Simulation summary

| compound | symmetry | case | theory | theoretical band gap [eV] |
|---|---|---|---|---|
| In2GeTe | I-42d | start: HSE06 | GW (G0W0 from HSE06) | 0.60 |
| LiAgCl4 | C2/c | - | HSE | 1.62 |